First-principles data

- clean cubic TaN(100) in a distorted geometry, N atom (bonded to H and 2 Si, and to Ta of the surface) of intact adsorbed SiMe3(NHSiMe3), coverage 0.65 per nm²: r2SCAN+rVV10 (remark: the thin slab distorts; the surface is metastable, as it has a lower form; at best metastable, as a reacted form is lower) length of the N–H bond 1.03 Å, length of the N–Si bond 1.80 Å, bond length between adsorbate N and surface Ta 2.50 Å, height relative to the topmost heavy atom of the surface before adsorption 1.9 Å
- β-Si3N4 (0001) facet functionalized with NH2 at 6.0/nm² and NH at 6.0/nm², surface N atom (bonded to 2 H and Si, and to Br of the adsorbate; donating an H bond to N; level with the adsorbate-free surface's top heavy atom) beside intact adsorbed Br2, coverage 0.67 per nm²: r2SCAN+rVV10 length of the N–H bond 1.02 Å, length of the N–Si bond 1.80 Å, N–Br bond length to the adsorbate 2.31 Å, length of the hydrogen bond donated to nitrogen, measured between H and the acceptor 2.08 Å
- amorphous SiO2 with 4.1 OH per nm², N atom (in a molecule with no bond to the surface; bonded to H, C and N; donating an H bond to O) of intact adsorbed 1,2,4-triazole, coverage 0.69 per nm²: r2SCAN+rVV10 (remark: one small patch, and a learned potential made the glass; the surface is metastable, as it has a lower form) length of the N–H bond 1.02 Å, length of the N–C bond 1.33 Å, N–N bond length 1.35 Å, length of the hydrogen bond donated to oxygen, measured between H and the acceptor 1.92 Å, height relative to the topmost heavy atom of the surface before adsorption -0.3 Å
- bare TiSi2 (001) substrate (C54 phase), N atom (bonded to 2 H, and to Si and Ti of the surface) of intact adsorbed NH2, coverage 0.64 per nm²: r2SCAN+rVV10 (remark: the thin slab distorts; the surface is metastable, as it has a lower form) length of the N–H bond 1.02 Å, bond length between adsorbate N and surface Si 1.86 Å, bond length between adsorbate N and surface Ti 2.25 Å, height relative to the topmost heavy atom of the surface before adsorption 1.6 Å